Simulation summary

Calculations on In$_{2}$Ga$_{4}$P$_{3}$As$_{3}$ (#8) with revPBE yield a mean electron effective mass of 0.07 electron masses.
Calculations on ordered InSe$_{0.5}$S$_{0.5}$ (#160) with PBE+D3(BJ) yield a mean electron effective mass of 0.11 electron masses.
Calculations on SrPbZrTiO$_{6}$ (#25) with r2SCAN meta-GGA (remark: doubtful) yield a mean electron effective mass of 0.81 electron masses.
Calculations on Hf3Si3N8 (C2) with DFT (PBEsol) yield a mean electron effective mass of 0.63 electron masses.
With r2SCAN+rVV10, we obtain for an atomically thin sheet of 1T-SnSe$_{2}$ (1 layer thick) a mean electron effective mass of 0.32 electron masses.
With DFT (PBEsol), we obtain for ordered Zr$_{0.5}$Ti$_{0.5}$SiN$_{2}$O (#1) a mean electron effective mass of 2.47 electron masses.
Calculations on ordered Na$_{0.5}$Li$_{0.5}$Ta$_{0.5}$Nb$_{0.5}$O$_{3}$ (#146) with optB88-vdW yield a mean electron effective mass of 1.18 electron masses.
With PBE+D3(BJ), we obtain for HfSn$_{3}$Se$_{3}$S$_{5}$ (#8) a mean electron effective mass of 0.54 electron masses.
Calculations on In4Se3S (Pm) with PBEsol+D3(BJ) yield a mean electron effective mass of 0.09 electron masses.
With DFT (PBE), we obtain for MgGeO$_{3}$ (#12) a mean electron effective mass of 0.31 electron masses.
Calculations on LuScGa2O6 (P-3m1) with PW91 yield a mean electron effective mass of 0.35 electron masses.
Calculations on ordered Cd$_{0.25}$Zn$_{0.75}$Se$_{0.5}$Te$_{0.5}$ (#35) with PBE+D3 yield a mean electron effective mass of 0.08 electron masses.